Simulation summary

At the PBEsol level, the (110) face of cubic WAu [Pm$\bar{3}$m] (4.5 Å film) shows a work function of 5.1 eV.
According to HSE06, the (110) face of monoclinic Ta$_{4}$W$_{4}$Mo$_{3}$ [C2/m] (8.9 Å film) has a work function of 4.6 eV.
At the HSE06 level, the (010) face of orthorhombic Y$_{2}$IrSi [Amm2] (8.3 Å film) shows a work function of 3.5 eV.
At the PBEsol level, a (100) film of W2RuNi (about 8 Å thick ({110} on the underlying tetragonal axes), with Rh for the outermost Ni) shows a work function of 4.8 eV.
At the r2SCAN+rVV10 level, the (110) face of tetragonal Sc$_{2}$ZrCo$_{3}$ [P4/mmm] (8.8 Å film) shows a work function of 4.2 eV.
At the r2SCAN level, the (11$\bar{2}$0) face of trigonal TaWMo$_{2}$C$_{4}$ [P3m1] (5.8 Å film) shows a work function of 4.2 eV.
According to r2SCAN, Ga$_{Fe}$ in a sheet of Fe$_{2}$NiTe$_{2}$ (1 in 8) (remark: doubtful) has a work function of 4.2 eV.
According to r2SCAN+SOC, the (110) face of Heusler ZrCu$_{2}$In (4.5 Å film) has a work function of 4.1 eV.
At the vdW-DF level, the (100) surface of LaScRhSi2 [I-4m2] (4.2 Å film) shows a work function of 2.1 eV.
At the WC level, the (11$\bar{2}$0) face of rhombohedral CoPdNi$_{2}$ [R3m] (7.7 Å film) shows a work function of 4.5 eV.
At the PBEsol level, the (100) face of monoclinic CoVS$_{3}$ [P2$_{1}$/m] (5.8 Å film) shows a work function of 5.6 eV.
According to r2SCAN, a (10-11) film of Pt2B (about 10 Å thick, with Ni for the outermost Pt) has a work function of 5.5 eV.
At the HISS level, the (001) face of orthorhombic HfAs [Cmcm] (17.5 Å film) shows a work function of 3.2 eV.
At the r2SCAN level, the (010) face of monoclinic CrCo$_{5}$ [Cm] (7.4 Å film) (remark: doubtful: the cells may be in different spin or electronic states, so their differences needn't come from the stated change) shows a work function of 4.2 eV.
According to PBEsol, a (110)-cut slab of ScZr$_{4}$N$_{5}$ (about 10 Å thick ({210} on the underlying cubic axes), with O for the outermost N) has a work function of 2.6 eV.
At the r2SCAN level, the (001) face of monoclinic NaSO$_{2}$ [P2/c] (8.6 Å film) shows a work function of 4.1 eV.
At the LDA level, the (11$\bar{2}$0) face of hexagonal Cr$_{3}$N [P6$_{3}$22] (11.5 Å film) shows a work function of 3.4 eV.
According to r2SCAN, the (10-10) surface of Ca2RhZn3 [P63/mmc] (9.2 Å film) has a work function of 2.6 eV.
At the r2SCAN+D3(BJ) level, the (010) surface of Ti6TaIn5 [Cmmm] (13.1 Å film) shows a work function of 4.4 eV.
At the r2SCAN level, the (11$\bar{2}$0) face of rhombohedral Ta$_{2}$NbWC$_{3}$ [R3m] (7.7 Å film) shows a work function of 4.0 eV.
According to WC, the (010) face of orthorhombic Ba$_{3}$Ga$_{2}$Ge$_{2}$ [Immm] (5.0 Å film) has a work function of 0.3 eV.
At the optPBE-vdW level, Cl$_{Te}$ (3-fold site) in a sheet of As$_{2}$Te$_{3}$ (16.7% Cl) (remark: doubtful) shows a work function of 5.1 eV.
At the HSE06 level, the (100) face of monoclinic MgLa$_{2}$Co$_{2}$ [C2/m] (8.7 Å film) shows a work function of 2.8 eV.
According to HSE06, the (10$\bar{1}$0) face of trigonal ScZr$_{2}$N$_{3}$ [P$\bar{3}$m1] (5.5 Å film) has a work function of 4.0 eV.
At the r2SCAN level, the (0001) face of rhombohedral Nb$_{3}$C$_{2}$ [R$\bar{3}$c] (12.5 Å film) shows a work function of 4.7 eV.
According to PBEsol, the (010) surface of MnFeB2 [Amm2] (7.2 Å film) has a work function of 4.7 eV.
At the r2SCAN level, the (100) face of tetragonal Mg$_{5}$LaY$_{2}$ [I4/mmm] (10.6 Å film) shows a work function of 3.5 eV.
At the r2SCAN level, the (10-10) surface of Ti2CuAl3 [P63/mmc] (13.3 Å film) shows a work function of 4.1 eV.
At the v2-sregTM level, the (110) face of tetragonal Mg$_{2}$Rh [I4/mmm] (4.5 Å film) shows a work function of 4.0 eV.
At the r2SCAN level, the (010) face of η-AuSn$_{4}$ [Ccce] (17.6 Å film) shows a work function of 4.1 eV.
At the vdW-DF-cx level, the (010) face of orthorhombic TiNbRu$_{3}$Al [Amm2] (8.6 Å film) shows a work function of 4.4 eV.
According to r2SCAN+rVV10, the (110) face of tetragonal Zr$_{2}$AgIn [P4/mmm] (4.4 Å film) has a work function of 4.0 eV.